First-principles data

sodium bismuth sulfide (NaBiS2) (Pm); PET-OMAD-S (machine-learned potential); ΔE relative to the R3m ordered structure (40% unlike pairs) 42.39 meV/atom
Pb (I4/mmm); r2SCAN; bulk modulus K 43 GPa [experiment: Pb (Fm-3m): bulk modulus = 41 GPa]